DFT results

Crystal, Symmetry, System, Method, Remark, Result
initially clean Ru(101̄0) after adsorption of 1.1 Cl atoms per nm², -, "reaction Cl(g) → Cl(surface), lateral cell area of 0.92 nm²", r²SCAN+rVV10, this method missed its lab check; its electronic state is in doubt; r2SCAN+rVV10's magnetism here may be an artefact, "coverage-averaged reaction energy, 0 → this coverage -4.12 eV"
bare RuAl(110), -, "ordered monolayer of the sulfonic acid C4H10O3S (R-SO3H → RSO3* + ½ H2, R = butyl), 3.19 molecules per nm², 2 per cell", rev-vdW-DF2, this kind of calculation missed its lab check; r2SCAN+rVV10's magnetism here may be an artefact; such tilts were far too large, tail tilt ⟨θ⟩ from the surface normal 84.5 °
gas-phase dissociative electron attachment e⁻ + ScCp2(SH) → ScCp2 + SH⁻, -, -, B2GP-PLYP-D3(BJ)//ωB97X-D3(BJ), not checked against measurements, thermochemical threshold at 0 K 1.83 eV
LiNbO3-type lithium tantalate, -, point defect Au_Ta, DD-RSH-CAM, -, d_NN(Au–O) at q = -2 1.97 Å; off-center displacement of Au (charge state -2) 0.07 Å; d_NN(Au–O) at q = -3 2.11 Å; off-center displacement of Au (charge state -3) 0.02 Å; d_NN(Au–O) at q = -4 2.01 Å; off-center displacement of Au (charge state -4) 0.96 Å
clean monoclinic ZrO₂(001), -, "ordered monolayer of the carboxylic acid C19H38O2 (R-COOH → RCOO* + H*, R = octadecyl, H* on a surface anion), 2.48 molecules per square nanometre, with 2 in the computational cell", rev-vdW-DF2, not checked against measurements; the surface may rebuild to a lower form; includes a rearrangement of the surface, "average reaction energy per adsorbate (uncoated surface and gas as reference, negative = favourable) -3.70 eV; SAM formation energy per area vs the unfunctionalized surface and gas-phase precursor (favorable when negative) -9.2 eV/nm²"
ZnTe, F-43m, "Al on Zn's site, charge +1, no free-carrier scattering, 1e20 defects/cm³", r²SCAN + T-matrix and Boltzmann transport, this method missed its lab check on dopants that give free carriers; the defect's scattering is probably a little low, mean phonon-defect scattering rate τ⁻¹ at a frequency of 0.5 THz 0.022 ns⁻¹; mean phonon-defect scattering rate τ⁻¹ at a frequency of 1 THz 0.52 ns⁻¹; mean phonon-defect scattering rate τ⁻¹ at a frequency of 1.5 THz 7.0 ns⁻¹; mean phonon-defect scattering rate τ⁻¹ at a frequency of 2 THz 29 ns⁻¹
uncovered β-Ga₂O₃ (010) surface, -, "ordered monolayer of the phosphonic acid C10H6F17O3P (R-PO(OH)2 → RPO3H* + H*, R = 1H,1H,2H,2H-perfluorodecyl, H* on a surface anion), 2.91 molecules per square nanometre, with 2 in the computational cell", BEEF-vdW on rev-vdW-DF2 geometries, "not checked against measurements; the uncoated surface has a lower, rebuilt form; protons moved, so the layer isn't quite the equation's product; includes a rearrangement of the surface", "average reaction energy per adsorbate (uncoated surface and gas as reference, negative = favourable) -3.98 eV"
rutile tin dioxide, -, "vanadium replacing tin, total spin moment of 0 μB in the +1 charge state and 1 μB in the 0 charge state", HISS, such values missed their lab check, "vertical photoluminescence energy for electron capture at charge +1 1.44 eV; vertical electron photoionization energy of the defect in charge state 0 3.87 eV; vertical emission energy for radiative hole capture at charge state 0 0.18 eV; vertical optical ionization energy, hole to the valence band, initial charge state +1 2.61 eV"
dititanium nitride, #136, point defect Hf_Ti, DFT-r2SCAN, -, magnetic moment on the Hf atom 0 μB; relaxation volume 4.9 Å3; minimum Hf-N distance 2.14 Å
SiI2N(CH3)2 adsorbed on Si/Ti-terminated Ti5Si3(0001), -, -, RPBE//rev-vdW-DF2, "the same calculation in rev-vdW-DF2 missed its lab check; the program warned about an electronic state; some starts fell apart, so it may be short-lived", "formation energy against CH₄(g), NH₃(g), SiH₄(g), HI(g) and H₂(g) -1.16 eV"
Ge, Fd-3m, "cleavage through a sheet of Si on Ge sites in the (100) plane, 1.55 Si per nm² or 1 per 4 primitive cells of the plane, neutral cell, cut between atomic planes 1.42 Å apart", HSE06 on r²SCAN geometries, "not checked against measurements; the clean faces are a reconstruction, which may need heat to form", "E_seg per Si atom (bulk → relaxed cleavage surface, negative values weaken cohesion) 0.25 eV; relative change in relaxed cleavage energy compared with the pristine crystal 3.0 %; Griffith work of fracture after relaxation (both fracture surfaces together) 2.11 J m-2"
amorphous indium gallium oxide with an atomic In:Ga ratio of 1:2, -, "O atom (neighbours Ga at 1.78 Å (which has 3 O), Ga at 1.88 Å (5 O), Ga at 2.01 Å (5 O); 2.45 Å from the defect) at an O vacancy holding one H (charge +1; as H on metal; the missing O was bonded to 2 Ga; nearest metals Ga at 1.8 Å, Ga at 2.0 Å, Ga at 2.7 Å, In at 3.3 Å and In at 3.6 Å)", r²SCAN ΔSCF, "not checked against measurements; a learned potential made the glass; without the cell's charged background, about 0.2 eV higher per unit of positive charge", O 1s BE shift vs. mean O BE of the defect-free film 0.21 eV